Q: What does DD-PBE0 on HSE06 geometries give for the Pt-O pair (Pt(Si)–Oᵢ) in diamond cubic Si in Fd3̄m (charge +1, spin 1/2, about Cs symmetry, nucleus: Si with 1 Pt at 2.33 Å and 3 Si at 2.35 to 2.37 Å, 2.33 Å from the atom with the most spin) (remark: probably depends on the cell's size)?
A: The atomic spin population (Voronoi partitioning) is 0.101 electrons.